Formula; Symmetry; Theory; Result
rhombohedral Ir2MnO12Sr7; R32, No. 155; PBE+U; largest spin moment on one atom 4.530 μB
tetragonal In2NP; P-4m2, No. 115; PBE+D3(BJ); volume 21 Å³ per atom